The reaction O-H* + HfCl4 → O-HfCl3* + HCl on amorphous Al$_{2}$O$_{3}$ with 7.2 OH/nm² (1.11 nm² cell, gas at 10 Pa) was studied in transition-state theory on optB88-vdW//r2SCAN+rVV10 (remark: r2SCAN+rVV10 missed its lab check on sticking probabilities; includes a surface proton's move; one patch of a glass that a learned potential made; other bonds change too; the saddle may be that of another motion; the slab has a lower form), where its log10(r$_{net}$ / s⁻¹) per site at 150 °C, competing reactions neglected equals 4.0, its log10(r$_{net}$ / s⁻¹) per site at 250 °C, competing reactions neglected equals 4.1, its log10(r$_{net}$ / s⁻¹) per site at 350 °C, competing reactions neglected equals 4.1 and its log10(r$_{net}$ / s⁻¹) per site at 450 °C, competing reactions neglected equals 4.0.

Within LAK on r2SCAN geometries, a Ga atom (bonded to 4 O; 3.35 Å from the defect) at interstitial H (charge -1; as a hydroxyl; nearest metals Ga at 2.5 Å, Ga at 2.5 Å, Ga at 2.8 Å, Ga at 3.0 Å and Ga at 3.0 Å) in amorphous form of Ga$_{2}$O$_{3}$ (remark: such values missed their lab check; a learned potential made the glass; metals trap two of the electrons, and in HSE06 such forms are almost never as stable as charge +1; includes a lasting rearrangement of the glass; the sign means little, as η is near 1) is found to have a NQCC C_Q for Ga-71 of 25.2 MHz.

An O atom (of a hydroxyl; neighbours Ga at 1.93 Å (which has 4 O), Ga at 1.95 Å (5 O); H at 0.978 Å; 0.98 Å from the defect) at interstitial H (charge +1; as a hydroxyl; nearest metals Ga at 2.4 Å, Ga at 2.5 Å, Zn at 2.7 Å, Ga at 3.0 Å and Ga at 3.1 Å) in amorphous form of InGaZnO$_{4}$ was studied in HSE06 ΔSCF on r2SCAN geometries (remark: a learned potential made the glass; without the cell's charged background, about 0.2 eV higher per unit of positive charge), where its ΔE$_{B}$(O 1s) with respect to the pristine-film O average equals 2.34 eV.

epitaxial Cu strained to the in-plane lattice of Au(110) was studied in rev-vdW-DF2 (remark: the same calculation in r2SCAN+rVV10 missed its lab check on wetting; two layers have merged into one denser, buckled layer), where its layer-resolved formation energy per atom, ML 3, relative to unstrained bulk metal equals -0.07 eV.

Within ωB97M-V//ωB97X-D3(BJ), the gas-phase dissociation CF3CHFCF3⁺ → CF3CHCF3⁺ (rearranged) + F (parent molecule: 1,1,1,2,3,3,3-heptafluoropropane) (remark: not checked against measurements) is found to have a ΔE$_{diss}$(0 K) of 1.67 eV.

[Au(CH$_{4}$N$_{2}$S)(H$_{2}$O)]⁺ in aqueous solution (linear, singlet, ligand bound by 1 S; ligand, in any protonation state: thiourea) was studied in B3LYP-D4/C-PCM with 12 explicit outer waters, where its average Au–S bond distance to the ligand equals 2.293 angstrom, its mean bond length ⟨Au–O$_{w}$⟩ equals 2.104 angstrom, its number of hydrogen bonds accepted from the solute by outer-shell water molecules equals 5 and its H-bond count with outer waters (solute as acceptor) equals 1.

Ca-Ti co-doped wurtzite AlN with 16.7% Ca and 16.7% Ti on the cation sites (stress-free, one quasi-random Al32Ca8Ti8N48 cell, single domain) was studied in DFT (r2SCAN) (remark: the same calculation in r2SCAN+rVV10 missed its lab check), where its d33 equals 9.2 pm/V, its d31 equals -3.8 pm/V, its d15 equals -3.2 pm/V and its d$_{33}$,f of a substrate-clamped film along the c axis equals 5.66 pm/V.

Within r2SCAN-D4//ωB97X-D3(BJ), the reactant complex of the gas-phase reaction HfCpCl3 + cyclo[NHSiH2NHSiH2] → Hf(NHSiH2NHSiH2Cl)CpCl2 (singlet; second reactant: a molecular model of a silazane ring of two Si; surface modeled: silicon nitride) (remark: not checked against measurements; a structure keeps a stray imaginary mode) is found to have a H − H(separated reactants) at 298 K of -52.8 kJ/mol.

the polar o-phase of HfO$_{2}$ (Pca2₁) ((011) film at +3% biaxial strain, lowest unconstrained path found for polarization reversal in 32 formula units) was studied in DFT (LDA) (remark: not checked against measurements), where its polarisation switching barrier equals 20.4 meV per formula unit.

Within ωB97X-D3(BJ), gaseous Hf(OSi(NH2)3)(CH3O)(MeCp)(CH3) is found to have a dipole moment of 0.82 D.

CH$_{2}$N* on the Ni-terminated δ-Ni$_{2}$Si(100) surface (axes b < a < c) was studied in RPBE//rev-vdW-DF2 (remark: the same calculation in rev-vdW-DF2 missed its lab check), where its formation energy relative to CH$_{4}$(g), NH$_{3}$(g) and H$_{2}$(g) equals 2.01 eV.

Within DFT (r2SCAN), an O atom (bonded to 1 In, 1 Ga and 2 Zn; 2.48 Å from the defect) at an O vacancy holding two H (charge 0; as two H on metals; the missing O was bonded to 2 In and 2 Ga; nearest metals Ga at 1.7 Å, Ga at 2.2 Å, In at 2.4 Å, In at 2.4 Å and Zn at 3.6 Å) in amorphous indium gallium zinc oxide with an atomic ratio of In:Ga:Zn = 4:2:3 (remark: not checked against measurements; a learned potential made the glass; with the core hole its sign may differ) is found to have a ΔE$_{B}$(O 1s, initial state) with respect to the pristine-film O average of 0.41 eV and a ΔE$_{B}$(O 1s, initial state) with respect to the same site in the defect-free cell of -0.05 eV.

Within harmonic transition-state theory on r2SCAN+rVV10//rev-vdW-DF2, the reaction Rh(CH3CH(CH2)CH3)F3* → RhF3* + CH3CH(CH2)CH3* on Al/Rh-terminated RhAl(110) (remark: the same calculation in rev-vdW-DF2 missed its lab check on barriers; an earlier saddle may be higher) is found to have a log10 k$_{fwd}$ (s⁻¹) at 200 °C of 0.2, a log10 k$_{fwd}$ (s⁻¹) at 300 °C of 2.6, a log10 k$_{fwd}$ (s⁻¹) at 400 °C of 4.3 and a lg(k$_{rev}$/s⁻¹) at 300 °C, site-normalised, unit coverages of 13.1.

interstitial O at the asymmetric 70° grain boundary (10 -6 -4 1)/(8 -6 -2 -9) in hcp Ru (site ranked 26 of 137 from the most stable by a learned potential, 0.99 solute atoms per nm²) was studied in LAK + Landauer transport (remark: the same calculation in r2SCAN missed its lab check on pure metals' clean boundaries), where its additional specific resistance due to the solute equals 0.111 fΩ m², its area-specific resistance equals 0.876 fΩ m², its average electron reflection coefficient, incident from the (10 -6 -4 1) grain equals 55.4 %, its average electron reflection coefficient, incident from the (8 -6 -2 -9) grain equals 60.7 % and its Landauer conductance per unit cross-sectional area equals 0.6626 ×10¹⁵ S/m².

Within hybrid DFT (HSE06), the polar Pca2₁ phase of Hf$_{0.5}$Zr$_{0.5}$O$_{2}$ with 6.25 cat.% Ge and 6.25 cat.% Ti (stress-free, one quasi-random Hf14Zr14Ge2Ti2O64 cell, single domain, axis 1 the long one and 3 along the polarization as counted from fluorite) (remark: not checked against measurements; the polar phase is strongly distorted) is found to have a piezoelectric coefficient e$_{31}$ of -3.95 C m⁻², a piezoelectric coefficient e$_{32}$ of -1.59 C m⁻², a piezoelectric coefficient e$_{15}$ of -0.57 C m⁻² and a piezoelectric coefficient e$_{24}$ of 0.55 C m⁻².

The Cu interstitial in wurtzite gallium(III) nitride (P6$_{3}$mc) (in its lowest form at each charge) was studied in DFT (r2SCAN) (remark: not checked against measurements), where its lowest of the three principal elastic dipole components, charge +1, Fermi level pinned to the VBM (positive = lattice dilation) equals 11.4 eV, its intermediate principal double-force moment of the defect (elastic dipole, positive = expansive), charge +1, Fermi level at the top of the valence band equals 15.1 eV and its maximum eigenvalue of the elastic dipole tensor P$_{ij}$ for q = +1 and E$_{F}$ = E$_{VBM}$ (positive = expansive) equals 15.1 eV.

Within PBEsol + Boltzmann transport with a constant mean free path, HfRhSn (P-62c) (r2SCAN structure) (remark: the same calculation in r2SCAN missed its lab check; so anisotropic that a polycrystal's value can lie far from the mean) is found to have a 295 K Hall concentration (unsigned, from the mean Hall coefficient) of 0.487 ×10²² cm⁻³.

TiCuSi (Pnma) (r2SCAN structure, axes b < a < c) was studied in HSE06 + Boltzmann transport with a constant relaxation time (remark: the same calculation in r2SCAN missed its lab check on Hall coefficients for a constant mean free path), where its ordinary Hall coefficient for B ∥ a and ω$_{cτ}$ ≪ 1 at 295 K (R$_{H}$ < 0 for electrons) equals 1.43 ×10⁻¹⁰ m³/C, its ordinary low-field Hall coefficient R$_{H}$ for B ∥ b at 295 K (negative for electrons) equals 5.40 ×10⁻¹⁰ m³/C, its low-field ordinary R$_{H}$ (295 K, H ∥ c) equals 3.27 ×10⁻¹⁰ m³/C and its orientation-averaged normal Hall coefficient at 295 K (low field, negative for n-type conduction) equals 3.37 ×10⁻¹⁰ m³/C.

Within optB88-vdW on rev-vdW-DF2 geometries, an ordered monolayer of the silanetriol C6H8O3Si (O-H* + R-Si(OH)3 → O-Si(OH)2R* + H2O, R = phenyl) on α-cristobalite SiO$_{2}$(101) slab with a single-silanol surface coverage of 4.9 per nm² (2.45 molecules per nm², 1 per cell) (remark: not checked against measurements; the silanes aren't cross-linked) is found to have a reaction energy per molecule relative to the uncoated surface and gas-phase molecules (negative = favorable) of -1.32 eV.

the reaction NiO(Me-amd)* → NiO* + Me-amd* on Ni(111) (Me-amd: N,N'-dimethylacetamidinate) was studied in harmonic transition-state theory on RPBE//rev-vdW-DF2, where its log10 k$_{fwd}$ (s⁻¹) at 200 °C equals 6.9, its log10 k$_{fwd}$ (s⁻¹) at 300 °C equals 8.1, its log10 k$_{fwd}$ (s⁻¹) at 400 °C equals 8.9 and its lg(k$_{rev}$/s⁻¹) at 300 °C, site-normalised, unit coverages equals 10.1.

An In atom (neighbours O at 2.06, 2.11, 2.14, 2.23, 2.29 and 2.40 Å; nearest metal Ga at 2.99 Å; 5.51 Å from the defect) at an O vacancy (charge +1; the missing O was bonded to 2 In and 1 Ga; nearest metals In at 2.0 Å, Ga at 3.1 Å, In at 3.1 Å, Ga at 3.2 Å and Ga at 3.2 Å) in a-InGaO (In:Ga = 1:1) was studied in DFT (r2SCAN) (remark: a learned potential made the glass; this form is never the stable one in HSE06), where its spin-up minus spin-down s-electron count in the atomic PAW sphere equals 0.002 electrons, its atomic p spin population (PAW sphere) equals 0.001 electrons and its on-site d spin population (PAW sphere) equals 0.001 electrons.

O on P's site in zinc-blende BP (F-43m) (neutral, 1 unpaired electron) was studied in hybrid DFT (HSE06) (remark: from a small supercell, whose images affect the defect strongly), where its minimum principal value of the onsite force-constant tensor Φ$_{ii}$ of the oxygen atom equals 9.5 eV/Å², its on-site force constant of O along the intermediate principal axis equals 16.5 eV/Å² and its O self-force constant along the stiffest principal axis equals 16.5 eV/Å².

subsurface interstitial B under the Al(111) surface (2.0 B atoms/nm², most stable site up to 2.15 Å deep) was studied in rev-vdW-DF2, where its largest host-lattice atomic displacement u$_{max}$ equals 0.17 angstrom and its energy penalty for host lattice deformation equals 0.36 eV.

Within CCSD(T)//PBE0-D3(BJ), the gas-phase reaction P(NMe2) → P + NMe2 (remark: not checked against measurements) is found to have a bond-breaking enthalpy at 298 K of 273.3 kJ/mol.